Simulation summary

compound & symmetry & method & result \\
\hline
Nb4Si3 & C2/c & r²SCAN & ρ$_{calc}$ 6.82 g cm⁻³; E$_{hull}$ (compound itself excluded from the hull) 35 meV per atom; E$_{coh}$ per atom 6.34 eV atom⁻¹; density of states at the Fermi level 0.53 per eV per atom \\
TiNb$_{2}$S$_{4}$ (titanium niobium sulfide) & Pnnm, #58 & GGA-PBEsol & formation enthalpy -1.36 eV atom⁻¹ \\
La2Co2S5 & Pbam & r2SCAN+rVV10 & volume per atom 20.9 Å³/atom \\
BaZn$_{3}$O$_{4}$ (barium zinc oxide) & P2$_{1}$, #4 & r²SCAN & net magnetic moment μ 0.00 μB per atom \\